First-principles data

I-loss channel forming CF2Cl⁻ in DEA to gaseous CF2ClI / PBE0-D3(BJ)//ωB97X-D3(BJ) (remark: not checked against measurements) / thermochemical threshold at 0 K: 0.20 eV
a-InGaZnO4 obtained at a quenching rate of 270 K ps⁻¹, In atom (with a share of the trapped electrons; neighbours O at 2.09, 2.22, 2.25 and 2.26 Å; nearest metal In at 2.68 Å; 2.05 Å from the defect) at an O vacancy (charge 0; the missing O was bonded to 3 In and 1 Ga; nearest metals In at 1.5 Å, In at 2.1 Å, In at 2.4 Å, Ga at 2.8 Å and In at 3.7 Å) / r²SCAN (remark: not checked against measurements; a learned potential made the glass; with the core hole its sign may differ) / In 1s XPS binding energy shift (initial-state approximation) referenced to the mean of all In sites in the defect-free film: 0.45 eV / In 1s binding energy shift in the initial-state approximation, relative to the same atom without the defect: 0.30 eV
beta-Si3N4 (space group P63/m), Se on N's site, 2c (on the threefold axis) N site, charge +1, no free-carrier scattering, 1e20 defects/cm³, averaged over directions / HSE06 (partly with r2SCAN force constants) + T-matrix and Boltzmann transport (remark: the same calculation in r2SCAN missed its lab check on dopants that give free carriers; the defect's scattering is probably a little low; this method makes the pure crystal's conductivity far too high) / lattice thermal conductivity κL at 300 K for a boundary mean free path of 20 nm: 18.6 W/(m K) / lattice thermal conductivity κL at 300 K for a boundary mean free path of 100 nm: 36.1 W/(m K) / lattice thermal conductivity κL at 300 K for a boundary mean free path of 1000 nm: 57.7 W/(m K)
cubic diamond (C), substitutional lanthanum atom, charge -1, no free-carrier scattering, 1e20 defects/cm³, 300 K, relaxation-time approximation / r2SCAN + T-matrix and Boltzmann transport (remark: this method missed its lab check on dopants that give free carriers) / frequency at which the cumulative κL reaches 50% of its total: 12 THz / phonon MFP at 50% thermal conductivity accumulation: 130 nm
gas-phase reaction Ca(NMe2)2 → CaH(NMe2) + MeN=CH2 / CCSD(T)//PBE0-D3(BJ) (remark: not checked against measurements; the saddle lies below the separated products) / enthalpy of activation at 298 K (one step): 87.6 kJ/mol
gas-phase dissociation Al(vinyl)Cl2⁻ → Al(vinyl)Cl⁻ + Cl / ωB97M-V//ωB97X-D3(BJ) (remark: not checked against measurements) / dissociation energy D_0: 4.21 eV
AlH(CH3O)(ads) → AlH(ads) + CH3O(ads) on Al3Ta(110) with Al termination / optB88-vdW//rev-vdW-DF2 (remark: this method puts whole depositions too far uphill) / ΔE of reaction with adsorbates at infinite separation: 0.63 eV
methylated amorphous SiO2 with 2.8 Si-CH3/nm² and 1.4 OH/nm² (model of SiOCH), CF3COOH adsorbed, 1.45 nm² cell / transition-state theory on rev-vdW-DF2//r2SCAN+rVV10 (remark: not checked against measurements; one patch of a glass that a learned potential made; the slab may have a lower form) / Ea(molecular desorption, 250 °C) in the Arrhenius rate law: 0.66 eV / log10[k_des,mol (s⁻¹)] at 150 °C: 9.6 / log10[k_des,mol (s⁻¹)] at 250 °C: 11.2 / log10[k_des,mol (s⁻¹)] at 350 °C: 12.2 / log10[k_des,mol (s⁻¹)] at 450 °C: 12.9